With hybrid DFT (HSE06), we obtain for a neutral v_N center (site 4 of 4) in Zr4VCN4 (P1) (30-atom simulation cell) an electronic DOS in a window of about ±0.4 eV centered on the Fermi energy of 0.327 states/eV per atom.
Calculations on Sc2AsSe (R-3m) with DFT (r2SCAN) yield an electronic DOS in a window of about ±0.4 eV centered on the Fermi energy of 0.413 states/eV per atom.
Calculations on In2GaSb3 (Imm2) with PET-OMat-S (machine-learned potential) yield a Debye temperature derived from elastic moduli of 193.5 K.
Calculations on PuTe2 (P4/nmm) with DFT (r2SCAN) yield a calculated band gap Eg of 0.0 eV.
With vdW-DF2, we obtain for a P_Te center (site 2 of 4) in HfTiSe2Te2 (P3m1) (1 out of 12) (remark: doubtful: it includes the strain energy of another functional's geometry) a substitution energy E_sub of 0.7 eV.
With MACE-MPA-0 (machine-learned potential), we obtain for InGa2Sb3 (C2221) a polycrystalline shear modulus in the Voigt-Reuss-Hill approximation of 16.55 GPa, a Young's modulus (Voigt–Reuss–Hill average) of 44.31 GPa, a Hill-averaged Poisson ratio of 0.339, a longitudinal sound speed in the polycrystalline material of 3.170 km/s, a vt (polycrystal) of 1.566 km/s and a Debye temperature derived from elastic moduli of 178.1 K.
With DFT (r2SCAN), we obtain for a Li_Co center (6-fold site) in Ti4Co7Ge6 (Im-3m) (1 out of 14) an electronic DOS in a window of about ±0.4 eV centered on the Fermi energy of 0.771 states/eV per atom.
With DFT-PBEsol, we obtain for the (11-20) surface of SnGe3S2Se2 (R3m) (3.9 Å film) a calculated Eg (direct) of 1.093 eV.
With DFT (r2SCAN), we obtain for Ta2VO6 (P-31m) a maximum site-projected spin moment of 2.574 μB.
With SevenNet-0 (machine-learned potential), we obtain for the (001) YTiF6 surface (Fm-3m) (d_slab = 8.2 Å) a surface formation energy of 0.6 J/m^2.
Calculations on the (010) GaAl3P2Sb2 surface (Cm) (d_slab = 6.2 Å) with hybrid DFT (HSE06) yield a calculated band gap Eg of 0.8 eV.
With MACE-MPA-0 (machine-learned potential), we obtain for Zr3Ti3CoSeS (P-6) an atomic volume of 17 Å^3/atom.
With DFT (r2SCAN), we obtain for a S_Se center (site 1 of 4) in MgCd3Se2Te2 (P3m1) (1 out of 12) a substitution energy E_sub of 0.0 eV.
With DFT-PBEsol, we obtain for LaAu5 (P6/mmm) an electronic DOS in a window of about ±0.4 eV centered on the Fermi energy of 0.543 states/eV per atom.
Calculations on a neutral O vacancy (2-fold site) in LiAlSi2O6 (C222) (40-atom cell, from the pure elements) with GAM (remark: doubtful: it includes the strain energy of another functional's geometry) yield a formation energy E_f of 5.5 eV.
Calculations on a two-dimensional structure of InGa3Se4 (P2/m) (2L) with rVV10 yield a cleaving energy of 0.3 J/m^2.